Computed values

[ωB97M-V/SMD//B3LYP-D4] H3O⁺-assisted Si–O scission of Si(NH2)3-OSiH3 (SiON cluster model) by HF in water, 3 further explicit waters, etchant at 1 mol/L, its parts already together, an alternative to the lowest path found, associative path (remark: this method missed its lab check): activation free energy at 25 °C (largest rise from the reactants or any earlier minimum) = 98.0 kJ/mol
[PBE0-D3(BJ)/SMD//B3LYP-D4] HF-induced splitting of GaCl2(H2O)-SbH2 (GaSb model cluster) at its Ga–Sb bond under aqueous conditions, 3 further explicit waters, etchant at 1 mol/L, a path on which the metal first binds the new group (remark: this method missed its lab check; the metal has fewer neighbors than in many solids, so may react far more easily than its film; the metal may hold too few waters; ωB97M-V's barriers on metals are below measured ones): activation free energy at 25 °C (largest rise from the reactants or any earlier minimum) = 71.9 kJ/mol, log10 of the Eyring rate constant per bond (s⁻¹) at 25 °C and 1 M etchant = 0.2
[ωB97M-V/SMD//B3LYP-D4] rupture of the silicon–oxygen bond of the low-k organosilicate model compound Si(OSiH3)2(CH3)-OSiH3 by H3PO4 in an aqueous medium, 3 further explicit waters, etchant at 1 mol/L, an alternative to the lowest path found, direct path with no adduct (remark: this method missed its lab check): activation free energy at 25 °C (largest rise from the reactants or any earlier minimum) = 94.3 kJ/mol
[ωB97M-V/SMD//B3LYP-D4] bond-cleaving attack of water, assisted by H3PO4, on the Si–N bond of the SiON cluster model Si(OSiH3)(NH2)2-NHSiH3 in the aqueous phase, 3 further explicit waters, etchant at 1 mol/L, an alternative to the lowest path found, associative path (remark: this method missed its lab check; ωB97M-V's Si-N barriers are far below those from measured etch rates): activation free energy at 25 °C (largest rise from the reactants or any earlier minimum) = 94.3 kJ/mol
[LC-ωPBE-D3(BJ)/SMD//B3LYP-D4] reaction in which aqueous peracetic acid oxidizes the silicon–hydrogen bond of the Si(GeH3)(SiH3)(OH)-H cluster model for SiGe, 3 further explicit waters, etchant at 1 mol/L, a second alternative to the lowest path found, one-step oxidation (remark: this method missed its lab check): activation free energy at 25 °C (largest rise from the reactants or any earlier minimum) = 150.4 kJ/mol
[r²SCAN-D4/SMD//B3LYP-D4] H3O⁺-mediated Ga–P bond hydrolysis in Ga(OH)2(H2O)–PH2 (GaP cluster model) in aqueous solution, 4 further explicit waters, etchant at 1 mol/L, hydrolysis (remark: this method missed its lab check; the metal has fewer neighbors than in many solids, so may react far more easily than its film; the metal may hold too few waters; ωB97M-V's barriers on metals are below measured ones): activation free energy at 25 °C (largest rise from the reactants or any earlier minimum) = 54.1 kJ/mol, log10 of the Eyring rate constant per bond (s⁻¹) at 25 °C and 1 M etchant = 3.3
[ωB97M-V/C-PCM//B3LYP-D4] aqueous scission of the silicon–oxygen bond in Si(OH)F2-OSi(OH)3 (a molecular model for SiO2) by HF in the presence of H3O⁺, 3 further explicit waters, etchant at 1 mol/L, its parts already together, associative path (remark: this method missed its lab check): activation free energy at 25 °C (largest rise from the reactants or any earlier minimum) = 46.8 kJ/mol, log10(k_Eyring/s⁻¹) per bond at 25 °C with 1 mol/L pre-associated etchant = 4.6
[ωB97M-V/SMD//B3LYP-D4] aqueous cleavage of the Ga-N bond of [Ga(OH)3-NH2]⁻ (a cluster model of GaN in an alkali) by water, 3 further explicit waters, in pure water, hydrolysis (remark: this method missed its lab check; the metal has fewer neighbors than in many solids, so may react far more easily than its film; the metal may hold too few waters; ωB97M-V's barriers on metals are below measured ones): activation free energy at 25 °C (largest rise from the reactants or any earlier minimum) = 5.0 kJ/mol, per-bond log10 TST rate (rate in s⁻¹) in water alone at T = 25 °C = 11.9
[r²SCAN-D4/SMD//B3LYP-D4] cleavage of the Si–O bond by aqueous HF2⁻ in the Si(OH)3-OSiH3 cluster model of SiO2, no further explicit waters, etchant at 1 mol/L, associative path (remark: this method missed its lab check; with so few waters the separated reactants lie too high, so the etchant seems too reactive): activation free energy at 25 °C (largest rise from the reactants or any earlier minimum) = 37.3 kJ/mol, log10 of the Eyring rate constant per bond (s⁻¹) at 25 °C and 1 M etchant = 6.3
[r²SCAN-D4/SMD//B3LYP-D4] aqueous scission of the silicon–oxygen bond in Si(OSiH3)2(OCH3)-OSiH3 (a molecular model for SiO2) by HF in the presence of H3O⁺, 3 further explicit waters, etchant at 1 mol/L, its parts already together, an alternative to the lowest path found, associative path (remark: this method missed its lab check): activation free energy at 25 °C (largest rise from the reactants or any earlier minimum) = 61.8 kJ/mol
[ωB97M-V/C-PCM//B3LYP-D4] the aqueous cleavage of the Zr-O bond of Zr(OH)3-OZr(OH)3 (a cluster model of ZrO2) by H3PO4, 3 further explicit waters, etchant at 1 mol/L, a path on which the metal first binds the new group (remark: this method missed its lab check; the metal has fewer neighbors than in many solids, so may react far more easily than its film; the metal may hold too few waters; ωB97M-V's barriers on metals are below measured ones; forms with a further bridge, which can be much lower, were left out): activation free energy at 25 °C (largest rise from the reactants or any earlier minimum) = 109.6 kJ/mol, log10 of the Eyring rate constant per bond (s⁻¹) at 25 °C and 1 M etchant = -6.4
[PBE0-D3(BJ)/SMD//B3LYP-D4] aqueous cleavage of the Ga-O bond of Ga(OH)2(H2O)-OZn(OH)(H2O)2 (a cluster model of an oxide of In, Ga, Zn or Sn, such as IGZO or ITO) by oxalic acid, 3 further explicit waters, etchant at 1 mol/L, a path on which the metal first binds the new group (remark: this method missed its lab check; rough, as its top isn't a saddle; the metal has fewer neighbors than in many solids, so may react far more easily than its film; the metal may hold too few waters; ωB97M-V's barriers on metals are below measured ones; forms with a further bridge, which can be much lower, were left out): activation free energy at 25 °C (largest rise from the reactants or any earlier minimum) = 36.0 kJ/mol, log10 of the Eyring rate constant per bond (s⁻¹) at 25 °C and 1 M etchant = 6.5
[LC-ωPBE-D3(BJ)/SMD//B3LYP-D4] oxidative attack of aqueous HO2⁻ on the Ge–Si bond of the GeH2(SiH3)–SiH3 cluster model of SiGe, no further explicit waters, etchant at 1 mol/L, an alternative to the lowest path found, multistep oxidation (remark: this method missed its lab check; rough, as a constrained structure stands in for a saddle; with so few waters the separated reactants lie too high, so the etchant seems too reactive; ωB97M-V's barriers for Ge and SiGe are far above those from measured etch rates): activation free energy at 25 °C (largest rise from the reactants or any earlier minimum) = 58.5 kJ/mol
[ωB97M-V/SMD//B3LYP-D4] OH⁻-induced rupture of the Si–C bond of Si(CH2SiH3)(OH)2-CH2SiH3 (a molecular model of SiC or SiCO) in aqueous media, 3 further explicit waters, etchant at 1 mol/L, associative path (remark: this method missed its lab check): activation free energy at 25 °C (largest rise from the reactants or any earlier minimum) = 110.8 kJ/mol, log10 of the Eyring rate constant per bond (s⁻¹) at 25 °C and 1 M etchant = -6.6, common logarithm of the per-bond second-order rate constant k2 in L mol⁻¹ s⁻¹ (Eyring theory, 25 °C, infinite dilution) = -5.1
[ωB97M-V/C-PCM//B3LYP-D4] Si(OSiH3)2(NH2)-NHSiH3 + F⁻ reaction in water (Si–N cleavage, silicon oxynitride cluster model), 3 further explicit waters, etchant at 1 mol/L, associative path (remark: this method missed its lab check; ωB97M-V's Si-N barriers are far below those from measured etch rates): activation free energy at 25 °C (largest rise from the reactants or any earlier minimum) = 86.6 kJ/mol, log10 of the Eyring rate constant per bond (s⁻¹) at 25 °C and 1 M etchant = -2.4
[r²SCAN-D4/SMD//B3LYP-D4] aqueous cleavage of the Si-H bond of Si(SiH3)(CH3)(OH)-H (a cluster model of silicon with carbon) by F⁻, 3 further explicit waters, etchant at 1 mol/L, an alternative to the lowest path found, associative path (remark: this method missed its lab check): activation free energy at 25 °C (largest rise from the reactants or any earlier minimum) = 67.7 kJ/mol
[PBE0-D3(BJ)/SMD//B3LYP-D4] aqueous cleavage of the Si-H bond of Si(SiH3)3-H (a cluster model of silicon) by F⁻ with NH4⁺, 3 further explicit waters, etchant at 1 mol/L, its parts already together, associative path (remark: this method missed its lab check): activation free energy at 25 °C (largest rise from the reactants or any earlier minimum) = 97.4 kJ/mol, log10(k_Eyring/s⁻¹) per bond at 25 °C with 1 mol/L pre-associated etchant = -4.3
[ωB97M-V/C-PCM//B3LYP-D4] the aqueous oxidation of the Si-H bond of Si-H at a corner of a ten-atom cage cut from silicon and capped with H, as on a (111) face (a cluster model of silicon) by H2O2, 3 further explicit waters, etchant at 1 mol/L, an alternative to the lowest path found, one-step oxidation (remark: this method missed its lab check; probably too high, as this functional overestimates saddles with a long O-O bond): activation free energy at 25 °C (largest rise from the reactants or any earlier minimum) = 177.1 kJ/mol
[r²SCAN-D4/SMD//B3LYP-D4] the aqueous cleavage of the Si-O bond of Si(OH)2-O in the ring Si(OH)2O(SiH2O)4 (a cluster model of SiO2) by F⁻, 3 further explicit waters, etchant at 1 mol/L, associative path (remark: this method missed its lab check): activation free energy at 25 °C (largest rise from the reactants or any earlier minimum) = 46.3 kJ/mol, log10 of the Eyring rate constant per bond (s⁻¹) at 25 °C and 1 M etchant = 4.7
[r²SCAN-D4/SMD//B3LYP-D4] aqueous cleavage of the Si-H bond of Si-H on the dimer of a nine-atom cage cut from Si(100) and capped with H (a cluster model of silicon) by OH⁻, 3 further explicit waters, etchant at 1 mol/L, associative path (remark: this method missed its lab check): activation free energy at 25 °C (largest rise from the reactants or any earlier minimum) = 66.1 kJ/mol, log10 of the Eyring rate constant per bond (s⁻¹) at 25 °C and 1 M etchant = 1.2
[LC-ωPBE-D3(BJ)/SMD//B3LYP-D4] aqueous reaction of HF with Si(NH2)2F–NHSiH3 (a molecular model of silicon nitride) to cleave the Si–N linkage, 1 further explicit water, etchant at 1 mol/L, associative path (remark: this method missed its lab check; probably overstates the barrier, as another protonated group would leave first; ωB97M-V's Si-N barriers are far below those from measured etch rates): activation free energy at 25 °C (largest rise from the reactants or any earlier minimum) = 79.3 kJ/mol, log10 of the Eyring rate constant per bond (s⁻¹) at 25 °C and 1 M etchant = -1.1
[r²SCAN-D4/SMD//B3LYP-D4] aqueous oxidation of the Si-Si bond of SiF2-Si on an edge of a ten-atom cage cut from silicon and capped with H, as on a (100) face (a cluster model of silicon) by peracetic acid, 3 further explicit waters, etchant at 1 mol/L, multistep oxidation (remark: this method missed its lab check): activation free energy at 25 °C (largest rise from the reactants or any earlier minimum) = 30.1 kJ/mol, log10 of the Eyring rate constant per bond (s⁻¹) at 25 °C and 1 M etchant = 7.5
[LC-ωPBE-D3(BJ)/SMD//B3LYP-D4] aqueous cleavage of the Si-Si bond of Si(SiH3)(PH2)(OH)-SiH3 (a cluster model of silicon with phosphorus) by F⁻, 3 further explicit waters, etchant at 1 mol/L, associative path (remark: this method missed its lab check): activation free energy at 25 °C (largest rise from the reactants or any earlier minimum) = 90.4 kJ/mol, log10 of the Eyring rate constant per bond (s⁻¹) at 25 °C and 1 M etchant = -3.0
[r²SCAN-D4/SMD//B3LYP-D4] aqueous cleavage of the Si-O bond of SiH(OH)2-OSiH3 (a cluster model of hydrogen silsesquioxane) by acid hydrolysis with H3O⁺, 3 further explicit waters, etchant at 1 mol/L, associative path (remark: this method missed its lab check; probably too high, as the hydronium must stay beside the bond): activation free energy at 25 °C (largest rise from the reactants or any earlier minimum) = 78.9 kJ/mol, log10 of the Eyring rate constant per bond (s⁻¹) at 25 °C and 1 M etchant = -1.0
[ωB97M-V/SMD//B3LYP-D4] Si-O bond cleavage in Si(OH)3-OB(OH)2 (a borosilicate glass cluster model) by HF with H3O⁺ in aqueous solution, 3 further explicit waters, etchant at 1 mol/L, its parts already together, an alternative to the lowest path found, associative path (remark: this method missed its lab check): activation free energy at 25 °C (largest rise from the reactants or any earlier minimum) = 58.5 kJ/mol
[r²SCAN-D4/SMD//B3LYP-D4] the aqueous cleavage of the Si-B bond of SiH2(OH)-BH3⁻ (a cluster model of boron-doped silicon) by F⁻, 3 further explicit waters, etchant at 1 mol/L, direct path with no adduct (remark: this method missed its lab check; continuum solvation is poor at so high a charge): activation free energy at 25 °C (largest rise from the reactants or any earlier minimum) = 132.0 kJ/mol, log10 of the Eyring rate constant per bond (s⁻¹) at 25 °C and 1 M etchant = -10.3
[r²SCAN-D4/SMD//B3LYP-D4] aqueous reaction Si(NH2)3-NHSiH3 + NH2O⁻ (Si–N scission, SiN_x cluster model), 3 further explicit waters, etchant at 1 mol/L, associative path (remark: this method missed its lab check; ωB97M-V's Si-N barriers are far below those from measured etch rates): activation free energy at 25 °C (largest rise from the reactants or any earlier minimum) = 56.7 kJ/mol, log10 of the Eyring rate constant per bond (s⁻¹) at 25 °C and 1 M etchant = 2.9
[LC-ωPBE-D3(BJ)/SMD//B3LYP-D4] aqueous HF etch reaction that breaks the Al-O bond of [Al(OH)3-OSi(OH)3]⁻ (Al-silicate model cluster), 3 further explicit waters, etchant at 1 mol/L, a path on which the metal first binds the new group (remark: this method missed its lab check; the metal has fewer neighbors than in many solids, so may react far more easily than its film; the metal may hold too few waters; ωB97M-V's barriers on metals are below measured ones; forms with a further bridge, which can be much lower, were left out): activation free energy at 25 °C (largest rise from the reactants or any earlier minimum) = 64.2 kJ/mol, log10 of the Eyring rate constant per bond (s⁻¹) at 25 °C and 1 M etchant = 1.5
[LC-ωPBE-D3(BJ)/SMD//B3LYP-D4] oxidation of the silicon model compound Si(SiH3)3–H at the Si–H bond with ClO⁻ in water, 3 further explicit waters, etchant at 1 mol/L, multistep oxidation (remark: this method missed its lab check): activation free energy at 25 °C (largest rise from the reactants or any earlier minimum) = 124.6 kJ/mol, log10 of the Eyring rate constant per bond (s⁻¹) at 25 °C and 1 M etchant = -9.0
[ωB97M-V/C-PCM//B3LYP-D4] cleavage by aqueous HF of the Si–N bond of Si(OH)2-NH in cyclic Si(OH)2NH(SiH2NH)3, a cluster model for silicon nitride, 3 further explicit waters, etchant at 1 mol/L, associative path (remark: this method missed its lab check; ωB97M-V's Si-N barriers are far below those from measured etch rates): activation free energy at 25 °C (largest rise from the reactants or any earlier minimum) = 52.2 kJ/mol, log10 of the Eyring rate constant per bond (s⁻¹) at 25 °C and 1 M etchant = 3.6
[DLPNO-CCSD(T)/CBS//B3LYP-D4 plus ωB97M-V/SMD solvation] oxidative attack of aqueous HO2⁻ on the Ge–Si bond of the Ge(SiH3)(OH)2–SiH3 cluster model of SiGe, 3 further explicit waters, etchant at 1 mol/L, multistep oxidation (remark: this method missed its lab check; another path, with a much lower barrier, may be taken instead; ωB97M-V's barriers for Ge and SiGe are far above those from measured etch rates): activation free energy at 25 °C (largest rise from the reactants or any earlier minimum) = 33.2 kJ/mol, log10 of the Eyring rate constant per bond (s⁻¹) at 25 °C and 1 M etchant = 7.0
[PBE0-D3(BJ)/SMD//B3LYP-D4] the aqueous oxidation of the Si-Si bond of Si(SiH3)2(OH)-SiH3 (a cluster model of silicon) by HO2⁻, 1 further explicit water, etchant at 1 mol/L, an alternative to the lowest path found, multistep oxidation (remark: this method missed its lab check; the vibrations don't confirm a saddle; with so few waters the separated reactants lie too high, so the etchant seems too reactive): activation free energy at 25 °C (largest rise from the reactants or any earlier minimum) = 42.1 kJ/mol